Crystal; Case; Method; Remark; Result
antiparallel bilayer of ZrS2 on H-MoTe2 with its upper layer shifted 5/12 of the cell's long diagonal from AbA AcB stacking; sites lettered from the bottom, anions in capitals, strained to a common lattice, AbA BaC is at 1/3; r2SCAN+rVV10; "not checked against measurements; rough, as the gap is nearly or fully closed"; "total energy minus that of the AbA BaC stacking sequence 5.72 meV per unit cell; vertical separation between the closest atomic planes of neighboring layers 3.361 Å; electrostatic potential difference (vacuum above minus vacuum below) -271.8 mV"
antiparallel bilayer of CdI2-type ZnCl2 on H-MoTe2 midway between AbA BaC and AbA CbA stacking; sites labeled bottom to top, uppercase for anions and lowercase for cations, strained to the same lattice parameter; HSE06-D3(BJ) on r2SCAN+rVV10 geometries; "not checked against measurements; sensitive to the layer spacing, which this method didn't relax"; total energy minus that of the AbA BaC stacking sequence 19.36 meV per unit cell
antiparallel bilayer of PtS2 on H-MoTe2 with its upper layer shifted 5/6 of the cell's long diagonal from AbA AcB stacking; sites lettered from the bottom, anions in capitals, strained to a common lattice, AbA BaC is at 1/3; r2SCAN+rVV10; not checked against measurements; "total energy minus that of the AbA BaC stacking sequence 61.17 meV per unit cell; vertical separation between the closest atomic planes of neighboring layers 3.671 Å; electrostatic potential difference (vacuum above minus vacuum below) -178.2 mV"